DFT results

compound  symmetry  case  method  surface formation energy [J/m2]
Ti10O19  C2/m  (001) surface  PBEsol  0.63
MnCrSi$_2$(011)  P2$_1$, #4  -  r2SCAN+rVV10  2.31
ScMoGe  P-62m  (10-11) surface  r2SCAN  1.84
InBiBa$_2$O$_6$(210)  Fm$\bar{3}$m, #225  -  r2SCAN  1.19
Co19Si8B4  C2  (001) surface  r2SCAN  2.32
Ir$_3$RuCs$_2$SiAs$_3$(001)  P1, #1  -  r2SCAN  0.32
Cu$_{11}$As(001)  P4/mmm, #123  alternative termination  r2SCAN  1.10
Mo$_2$PtN$_3$(10$\bar{1}$1)  P$\bar{6}$m2, #187  -  r2SCAN  2.29
Bi$_3$Pt$_5$La$_2$(121)  Ibam, #72  -  r2SCAN  0.62
PtCoN(201)  P4/mmm, #123  -  r2SCAN  1.07
Al$_{12}$Ba$_3$S$_{20}$(100)  Pmn2$_1$, #31  -  r2SCAN  0.61
Al$_2$Ca$_3$Te$_2$O$_{12}$(001)  I4$_1$/acd, #142  -  r2SCAN  1.26
AlGa$_2$N$_3$(100)  Imm2, #44  -  r2SCAN  2.20
ZnSe$_2$O$_5$(110)  Pbcn, #60  -  r2SCAN+rVV10  0.55
Ta$_2$O$_5$(110)  I4/m, #87  -  r2SCAN  0.91
Th2HfTaON5  Pc  (10-1) surface  r2SCAN  1.79